[r²SCAN+U+rVV10] Cs2Cr2Cl5F [Cc]: energy relative to competing phases = 20 meV atom⁻¹
[DFT-r2SCAN] Sc2Al [P63/mmc]: energy relative to competing phases = -19 meV atom⁻¹, N(E_F) = 0.91 per eV per atom
[r²SCAN+rVV10] monoclinic Ba₂MgCl₆ [P2₁/c]: energy relative to competing phases = 6 meV atom⁻¹
[r²SCAN+U] trigonal LiMnWCl₆ [P312]: energy relative to competing phases = 15 meV atom⁻¹
[r²SCAN+rVV10] tetragonal Cu₂ZnSiTe₄ [I4̄]: energy relative to competing phases = 6 meV atom⁻¹
[r²SCAN+rVV10] orthorhombic CsPbBr3 [Pnma]: energy relative to competing phases = 34 meV atom⁻¹
[DFT-r2SCAN] orthorhombic TiO₂ [Pbcn]: energy relative to competing phases = 16 meV atom⁻¹
[DFT-r2SCAN] Ti4NbMoAl2 [I4/mmm]: energy relative to competing phases = 39 meV atom⁻¹
[r²SCAN+U] monoclinic CoCrVO₅ [C2/c]: energy relative to competing phases = 49 meV atom⁻¹
[r²SCAN+U] orthorhombic CaScMoO₄ [Pnma]: energy relative to competing phases = -9 meV atom⁻¹
[DFT-r2SCAN] trigonal CaGdCu₂Ge₂ [P3̄m1]: energy relative to competing phases = 0 meV atom⁻¹, cohesion energy = 4.23 eV/atom, N(E_F) = 0.37 per eV per atom
[DFT-PBE] rock-salt InAs: energy relative to competing phases = 201 meV atom⁻¹
[DFT-r2SCAN] triclinic Li₂MnFe₂O₅ [P1]: energy relative to competing phases = 20 meV atom⁻¹
[r²SCAN+rVV10] orthorhombic Tl₂Cu₂HfTe₄ [C222]: energy relative to competing phases = 35 meV atom⁻¹
[r²SCAN+rVV10] hexagonal K₅CuAs₂ [P6₃/mmc]: energy relative to competing phases = -3 meV atom⁻¹, cohesion energy = 2.32 eV/atom
[r²SCAN+rVV10] KNaB2S4 [P-1]: energy relative to competing phases = 67 meV atom⁻¹